Computed values

wurtzite ZnO with Li on 16.7% of the cation sites and B on 16.7% of the cation sites, stress-free, one quasi-random Zn32Li8B8O48 cell
functional: r2SCAN+rVV10
effective coordination number of zinc: 3.8
mean Zn bond length: 1.955 angstrom
effective coordination number of lithium: 3.5
mean Li bond length: 1.911 angstrom
effective coordination number of boron: 3.1
mean B bond length: 1.407 angstrom

tantalum carbide in Fm-3m, dissolved Pt, rich limits from the elemental reference phases or the onset of spontaneous vacancy formation, neglecting secondary compound phases
functional: PBEsol on r2SCAN geometries
remark: not checked against measurements
activation energy for interstitial diffusion at equilibrium under Ta-rich conditions, referenced to the most stable site: 7.92 eV
activation energy for interstitial diffusion at equilibrium under C-rich conditions, referenced to the most stable site: 7.63 eV

Al3YN4 in Cm, H on the N site, ordered alloy, 2a site coordinated by 2 Al and 2 Y at an average distance of 1.99 Å
functional: r2SCAN with HSE06 band edges
remark: such peaks were too low in GaN
free-to-bound emission peak (radiative hole capture, initial q = +1): 1.07 eV

*CHCC → *CH + *C2 on the Si-terminated (112) facet of tetragonal-phase MoSi2
functional: rev-vdW-DF2
remark: this method missed its lab check; the surface itself rearranges; a much lower path may exist
Ea from the adsorbed reactant: 2.10 eV

β-Si3N4(0001) surface with 6.0 NH2/nm² and 6.0 NH/nm², reaction N-H* + MgCp2 → N-Mg(C5H5)* + CpH (first ligand exchange), surface cell area 1.50 nm²
functional: transition-state theory on rev-vdW-DF2//r2SCAN+rVV10
remark: r2SCAN+rVV10 missed its lab check on barriers; a higher saddle may lie on the way
log10 of the rate constant in s⁻¹ from the adsorbed state at 100 °C: -3.0
log10 of the rate constant in s⁻¹ from the adsorbed state at 200 °C: 0.3
log10 of the rate constant in s⁻¹ from the adsorbed state at 300 °C: 2.4
log10 of the rate constant in s⁻¹ from the adsorbed state at 400 °C: 3.9

α-cristobalite SiO2(101) with 4.9 single silanols per nm², band of the antisymmetric deformation of CH3 bonded to C (4 modes per cell) at the reacting site after the step O-H* + Hf(MeCp)2Me(OMe) → O-Hf(MeCp)2(OMe)* + CH4, 1.6 nm² cell
functional: r2SCAN+rVV10
remark: not checked against measurements; the product may have lower forms
infrared band strength per cell for out-of-plane polarisation: 3.5 km/mol

wurtzite gallium nitride, Al on the Ga site neighboring F on the N site, lowest-energy configuration for each charge state
functional: DD-r2SCAN
remark: not checked against measurements
P_min (q = 0), lowest principal value of the elastic dipole tensor Pij (P > 0 for expansion): -4.9 eV
P2 (q = 0), elastic dipole tensor eigenvalue with P1 ≤ P2 ≤ P3 (positive for expansion): 5.4 eV
maximum eigenvalue of the elastic dipole tensor Pij for q = 0 (positive = expansive): 13.6 eV

gaseous RhMe(CO)4, name: tetracarbonyl(methyl)rhodium
functional: ωB97X-D3(BJ)
ZPE correction: 1.889 eV

bulk MgCl2 in R-3m, etch reaction MgCl2(s) + 2 iPrOH(g) → Mg(OiPr)2(g) + 2 HCl(g)
functional: HSE06-D3(BJ)//r2SCAN+rVV10
remark: only r2SCAN+rVV10 has a lab check's verdict
overall reaction energy per removed atom: 4.57 eV

C2H6 adsorbed on a free sheet of graphene, coverage 0.77 per nm², intact
functional: r2SCAN+rVV10
surface deformation energy: 0.00 eV
molecular deformation energy on adsorption: 0.00 eV
interaction energy of adsorbate and substrate frozen in their adsorbed geometries: -0.20 eV
E_ads,nl (nonlocal dispersion part of the adsorption energy): -0.13 eV

gaseous SiEtF2, name: ethyldifluorosilicon
functional: ωB97M-V without VV10//ωB97X-D3(BJ)
dipole moment: 2.27 D

bare Ru(0001), reaction [C4H9S]* + HfCp2Cl2 → Cl* + [C4H9S]Hf(C5H5)2Cl (HfCp2Cl2 = dichlorobis(cyclopentadienyl)hafnium) at a full inhibitor layer of butanethiol (bound by BuSH → C4H9S* + ½ H2; 5.7 per nm²), less one molecule per cell,, 1.57 nm² cell
functional: rev-vdW-DF2//r2SCAN+rVV10
remark: not checked against measurements
overall energy change of reaction from isolated reactants to isolated products: 1.07 eV

gaseous SnMe3(SMe), name: (methanethiolato)trimethyltin
functional: binary-encounter-Bethe (BEB) theory on Hartree-Fock orbitals with an ωB97M-V threshold
remark: not checked against measurements
70 eV total electron ionisation (EI) cross-section: 19.6 Å²
100 eV total electron ionisation (EI) cross-section: 18.6 Å²
200 eV total electron ionisation (EI) cross-section: 14.2 Å²
500 eV total electron ionisation (EI) cross-section: 8.08 Å²
1000 eV total electron ionisation (EI) cross-section: 4.83 Å²

substrate-free HfO2 film with a thickness of 6 cation layers, cut parallel to the (001) plane of the polar Pca21 crystal, polar axis c, 1×2 cell, with 2 × (OH⁻ added on the positive face and H⁺ added on the negative face), doped with 1 Al for Hf and 1 F for O per 52 Å² cell, dopants in the middle layers
functional: LDA on r2SCAN+rVV10 geometries
remark: not checked against measurements; sensitive to the arrangement of H; its sign can depend on which middle layer the dopants took
change in the vacuum level difference across the slab relative to the undoped slab (positively polarised face minus negatively polarised face): 0.03 eV

amorphous In-Ga-Zn oxide (In:Ga:Zn = 2:1:2), O atom (bonded to 2 In, 1 Ga and 1 Zn; to 3 In and 1 Ga without the defect; 3.30 Å from the defect) at an O vacancy holding one H (charge -1; as H on metal; the missing O was bonded to 1 In, 1 Ga and 2 Zn; nearest metals Ga at 1.5 Å, In at 1.9 Å, Zn at 2.2 Å, In at 3.0 Å and In at 3.6 Å)
functional: DFT (r2SCAN)
remark: not checked against measurements; a learned potential made the glass; metals trap two of the electrons, and in HSE06 such forms are almost never as stable as charge +1; without the cell's charged background, about 0.2 eV higher per unit of positive charge; with the core hole its sign may differ
ΔEB(O 1s, initial state) with respect to the pristine-film O average: -0.28 eV
initial-state O 1s core-level binding energy shift relative to the same atom in the defect-free structure: -0.14 eV

BBr2 + SiH3Br abstraction channel of the gas-phase BBr3 + SiH3 reaction
functional: ωB97X-D3(BJ)
distance between the newly bonded Si and Br atoms in the second product: 2.21 angstrom
Mayer bond order of the second product's new silicon–bromine bond: 1.13
Hirshfeld charge on Si in the second product: 0.31 e

gaseous InMe(OEt)⁺, singlet, cation of: ethoxo(methyl)indium
functional: ωB97X-D3(BJ)
Hirshfeld partial charge on indium: 0.96 e
net Hirshfeld charge on the Me ligand: 0.08 e
Hirshfeld group charge q(OEt): -0.04 e

Al3Ni5 in Cmmm, antisite disorder, long-range atomic order 0.00, ordered limit 1, random limit 0
functional: DFT-PBEsol
remark: a cell changed shape, which a film might not allow
N(EF): 0.66 states/(eV atom)
ΔE per atom with respect to the ideal crystal: 0.198 eV per atom

supported Al_5 cluster on bare θ-TaN(0001), Ta-terminated, lowest-energy geometry found, no chemical reaction with the support
functional: r2SCAN+rVV10
remark: this method missed its lab check; a larger cell may hold a lower, longer shape; the program warned about an electronic state; the slab's magnetism may be an artefact
average adatom–adatom binding energy per atom of the cluster, isolated-adatom reference (positive = attractive): 0.45 eV
energy cost of splitting off one atom as an isolated adatom: 0.97 eV
energy per metal atom referenced to the bulk phase of the metal: -0.89 eV
cohesive energy per atom of the adsorbed cluster, including its bonding to the surface, vs. free atoms (positive = bound): 4.63 eV
fragmentation energy, N → 3 + 2 atoms, both fragments adsorbed: 1.18 eV

diamond cubic silicon, substitutional Au impurity neighboring C in an interstitial position, charge -2, Cs symmetry, local vibrational mode: the 2nd highest of 2
functional: DFT (r2SCAN)
KE(defect C)/KE(mode): 0.72
mode KE fraction on one Si (1.82 Å from defect C): 0.18
mode KE fraction on one Si (1.85 Å from defect C): 0.09
vibration angle of the defect's C atom from a ⟨100⟩ direction: 21 °

NiAs-type SnIr in P63/mmc, single-crystalline, (10-11) top surface, I ∥ [-12-10], specularity parameter p = 0 at all surfaces
functional: r2SCAN + a Boltzmann size-effect model
remark: not checked against measurements; its bulk resistivity comes from a calculation that missed its lab check
ρ_film (5 nm, 295 K): 18.3 μΩ cm
ρ_film (10 nm, 295 K): 13.2 μΩ cm
ρ_film (20 nm, 295 K): 10.5 μΩ cm

amorphous In-Zn oxide (In:Zn = 1:1), O atom (bonded to 1 In and 3 Zn; 2.62 Å from the defect) at an O vacancy holding two H (charge +2; as one H on metal and a hydroxyl; the missing O was bonded to 3 In and 1 Zn; nearest metals Zn at 1.9 Å, In at 2.2 Å, In at 2.2 Å, In at 2.7 Å and Zn at 3.3 Å)
functional: LAK on r2SCAN geometries
remark: such values missed their lab check; a learned potential made the glass; the structure isn't a minimum in HSE06
¹⁷O quadrupolar coupling constant C_Q: -2.18 MHz

R3m InGaZnO4 with F substituted for 1.56% of the O atoms (7.7×10²⁰ cm⁻³), crystal with Ga and Zn in separate layers, periodic array of neutral dopants, site beside 1 Ga and 3 Zn, at the undoped r2SCAN lattice, site symmetry 3m, no spin-orbit coupling
functional: LAK on r2SCAN geometries
remark: the same calculation in HSE06 missed its lab check; another form is close in energy, and other methods may prefer it
Drude effective mass in the c direction of the dopant-free host with the same number of electrons in rigid bands: 0.400 m₀
m_opt,⊥c (undoped host, RBA, matched electron concentration): 0.391 m₀

gamma-indium monoselenide, Na in an interstitial position
functional: DD-RSH-CAM + a hydrogenic model with r2SCAN's band mass
remark: a lower state may be missing; this method missed its lab check
(1+/0) charge transition level above the VBM: 1.43 eV
(1+/0) charge transition level below the CBM: 0.02 eV